Simulation summary

At the DFT-r2SCAN level, ZrTi2Pd3 (P4/mmm) shows an interband contribution to ε2 at 0.5 eV of 115, an interband contribution to ε2 at 0.75 eV of 58, an interband contribution to ε2 at 1 eV of 38, an interband contribution to ε2 at 1.25 eV of 28, an interband contribution to ε2 at 1.5 eV of 22 and an interband contribution to ε2 at 2 eV of 13.
At the DFT-r2SCAN level, CuZn5 (Cm) shows an interband contribution to ε2 at 0.5 eV of 45, an interband contribution to ε2 at 0.75 eV of 13, an interband contribution to ε2 at 1 eV of 5.9, an interband contribution to ε2 at 1.25 eV of 5.8, an interband contribution to ε2 at 1.5 eV of 14 and an interband contribution to ε2 at 2 eV of 42.
At the DFT-r2SCAN level, Sr3Pd20P6 (Fm-3m) shows an interband contribution to ε2 at 3 eV of 9.1 and an interband contribution to ε2 at 5 eV of 5.3.
According to DFT-r2SCAN, SrPt2P2 (P4/nmm) has an interband contribution to ε2 at 3 eV of 7.2 and an interband contribution to ε2 at 5 eV of 7.0.
At the DFT-r2SCAN level, YCuAl3 (Pnma) shows an interband contribution to ε2 at 0.5 eV of 42, an interband contribution to ε2 at 0.75 eV of 41, an interband contribution to ε2 at 1 eV of 38, an interband contribution to ε2 at 1.25 eV of 36, an interband contribution to ε2 at 1.5 eV of 32 and an interband contribution to ε2 at 2 eV of 31.
At the DFT-r2SCAN level, Y3Rh2Ga4 (C2/m) shows an interband contribution to ε2 at 3 eV of 11 and an interband contribution to ε2 at 5 eV of 7.8.
According to DFT-r2SCAN, YIr3B (Pm-3m) has an interband contribution to ε2 at 0.5 eV of 24, an interband contribution to ε2 at 0.75 eV of 19, an interband contribution to ε2 at 1 eV of 12, an interband contribution to ε2 at 1.25 eV of 14, an interband contribution to ε2 at 1.5 eV of 29 and an interband contribution to ε2 at 2 eV of 14.
According to DFT-r2SCAN, Pd6GaGe (P4/mmm) has an interband contribution to ε2 at 0.5 eV of 35, an interband contribution to ε2 at 0.75 eV of 28, an interband contribution to ε2 at 1 eV of 27, an interband contribution to ε2 at 1.25 eV of 39, an interband contribution to ε2 at 1.5 eV of 47 and an interband contribution to ε2 at 2 eV of 41.